Q: What does PBEsol+DMFT give for Mo (Im-3m)?
A: The largest long-lived d-shell local moment in the paramagnetic state is 0.055 μ_B, the instantaneous d-shell moment (maximum over sites) is 1.749 μ_B and the mass enhancement factor is 1.100.

Q: What does PBEsol+DMFT give for Pt2Rh3Al5 (P4/mmm)?
A: The largest long-lived d-shell local moment in the paramagnetic state is 0.083 μ_B, the instantaneous d-shell moment (maximum over sites) is 1.115 μ_B and the mass enhancement factor is 1.072.

Task: estimate the PBEsol+DMFT result for NNiZr3 (Cmcm).
Answer: largest long-lived d-shell local moment in the paramagnetic state 0.048 μ_B, instantaneous d-shell moment (maximum over sites) 1.057 μ_B and mass enhancement factor 1.069

Q: What does PBEsol+DMFT give for Co6MnSi4V (C2/m)?
A: The largest long-lived d-shell local moment in the paramagnetic state is 3.246 μ_B and the instantaneous d-shell moment (maximum over sites) is 3.455 μ_B.

Task: estimate the PBEsol+DMFT result for AlRhPdZn (Imm2).
Answer: largest long-lived d-shell local moment in the paramagnetic state 0.045 μ_B, instantaneous d-shell moment (maximum over sites) 1.071 μ_B and mass enhancement factor 1.058

Q: What does PBEsol+DMFT give for AgAuNi2 (Fm-3m) (on the lattice of Ni2AuSn)?
A: The largest long-lived d-shell local moment in the paramagnetic state is 0.493 μ_B, the instantaneous d-shell moment (maximum over sites) is 1.018 μ_B and the mass enhancement factor is 3.334.

Q: What does PBEsol+DMFT give for VW2 (I4/mmm) (+4.5% shear strain between [001] and [110])?
A: The largest long-lived d-shell local moment in the paramagnetic state is 0.071 μ_B, the instantaneous d-shell moment (maximum over sites) is 1.780 μ_B and the mass enhancement factor is 1.079.

Q: What does PBEsol+DMFT give for LaPdRuY (F-43m)?
A: The largest long-lived d-shell local moment in the paramagnetic state is 0.086 μ_B, the instantaneous d-shell moment (maximum over sites) is 1.477 μ_B and the mass enhancement factor is 1.090.

Task: estimate the PBEsol+DMFT result for mercury titanate (R-3).
Answer: largest long-lived d-shell local moment in the paramagnetic state 0.000 μ_B and instantaneous d-shell moment (maximum over sites) 1.167 μ_B

Q: What does PBEsol+DMFT give for ScNiGe (P63mc)?
A: The largest long-lived d-shell local moment in the paramagnetic state is 0.096 μ_B, the instantaneous d-shell moment (maximum over sites) is 1.013 μ_B and the mass enhancement factor is 1.184.

Task: estimate the PBEsol+DMFT result for Co2CrTe4 (P-42m) (remark: not the ground state).
Answer: largest long-lived d-shell local moment in the paramagnetic state 0.879 μ_B, instantaneous d-shell moment (maximum over sites) 2.358 μ_B and mass enhancement factor 2.152

Q: What does PBEsol+DMFT give for HfW4VN6 (P3m1) (on the lattice of HfTi4VN6)?
A: The largest long-lived d-shell local moment in the paramagnetic state is 0.493 μ_B, the instantaneous d-shell moment (maximum over sites) is 1.797 μ_B and the mass enhancement factor is 1.211.

Q: What does PBEsol+DMFT give for Nb4B2SnS (P-6m2)?
A: The largest long-lived d-shell local moment in the paramagnetic state is 0.072 μ_B, the instantaneous d-shell moment (maximum over sites) is 1.707 μ_B and the mass enhancement factor is 1.073.

Q: What does PBEsol+DMFT give for Co2SbSiY (I4mm)?
A: The largest long-lived d-shell local moment in the paramagnetic state is 0.366 μ_B, the instantaneous d-shell moment (maximum over sites) is 1.390 μ_B and the mass enhancement factor is 1.659.

Q: What does PBEsol+DMFT give for AlCo2Cu2 (I4/mmm)?
A: The largest long-lived d-shell local moment in the paramagnetic state is 0.485 μ_B, the instantaneous d-shell moment (maximum over sites) is 1.422 μ_B and the mass enhancement factor is 1.922.

Task: estimate the PBEsol+DMFT result for CoGe2IrLa (I-4m2).
Answer: largest long-lived d-shell local moment in the paramagnetic state 0.280 μ_B, instantaneous d-shell moment (maximum over sites) 1.449 μ_B and mass enhancement factor 1.286